Calculated properties

bare Ga₂O₃(010) in its β phase, ordered monolayer of the phosphonic acid C12H27O3P (R-PO(OH)2 → RPO3H* + H*, R = dodecyl, H* on a surface anion) / optB88-vdW on rev-vdW-DF2 geometries (remark: this kind of calculation missed its lab check; at one density or more, protons moved, so the layer isn't quite the equation's product; at one density or more, includes a rearrangement of the surface) / packing density with the lowest energy per molecule (out of 1.46, 2.91 and 4.37): 1.46 molecules/nm²
bare Ru(0001) substrate, ordered monolayer of the sulfonic acid C6H6O3S (R-SO3H → RSO3* + ½ H2, R = phenyl) / optB88-vdW on rev-vdW-DF2 geometries (remark: this kind of calculation missed its lab check) / packing density with the lowest energy per molecule (out of 3.17, 3.97 and 4.54): 4.54 molecules/nm²
bare Ni(111) substrate, ordered monolayer of the amine C18H39N (R-NH2 → RNH2*, R = octadecyl) / optB88-vdW on rev-vdW-DF2 geometries (remark: this kind of calculation missed its lab check) / packing density with the lowest energy per molecule (out of 3.85, 4.81 and 5.5): 4.81 molecules/nm²
H-saturated diamond(111) with a single H bonded to each surface C atom, ordered monolayer of the alkene C10H20 (C-H* + R-CH=CH2 → C-CH2CH2R*, R = octyl) / optB88-vdW on rev-vdW-DF2 geometries (remark: this kind of calculation missed its lab check) / packing density with the lowest energy per molecule (out of 3.65, 4.56 and 5.21): 4.56 molecules/nm²